First-principles data

| Formula | Symmetry | System | Functional | Atomic volume [Å3/atom] |
|---|---|---|---|---|
| strontium magnesium antimonide (SrMgSb) | No. 139 | at 4 GPa | r2SCAN | 27.4 |
| Mg₂Ga₂S₃Te₂ | No. 164 | - | MACE-MPA-0+D3(BJ) (machine-learned potential) | 23.8 |